Calculated properties

ZrCoSi(1 0 0) slab [P4/nmm], 13.0 Å slab; MACE-MPA-0 (machine-learned potential); surface formation energy 2.40 J m⁻²
Co2Cu5 [C2/m], (100) surface, 8.2 Å film; PET-OMat-S (machine-learned potential); surface formation energy 1.82 J m⁻²
In$_2$Ga$_3$P$_2$Sb$_3$(0 1 0) slab [Cm], 8.5 Å slab; GGA-PBEsol; surface formation energy 0.52 J m⁻²
Zr2Co3Si4 [Cmce], (110) surface, 9.6 Å film; r2SCAN+rVV10 (remark: doubtful: it includes the strain energy of another functional's geometry); surface formation energy 2.61 J m⁻²
FeCoPtNi(1 0 0) slab [I$\bar{4}$m2], 3.7 Å slab; PET-OMat-S (machine-learned potential); surface formation energy 2.25 J m⁻²
Mg$_7$In$_2$(10$\bar{1}$1) slab [P$\bar{3}$1m], 8.1 Å slab; SevenNet-0 (machine-learned potential); surface formation energy 0.52 J m⁻²
Au$_2$Sn(1 1 0) slab [I4/mmm], 13.1 Å slab; r²SCAN; surface formation energy 0.45 J m⁻²
CaHgO$_2$(11$\bar{2}$0) slab [P6$_3$/mmc], 8.9 Å slab; r²SCAN; surface formation energy 0.69 J m⁻²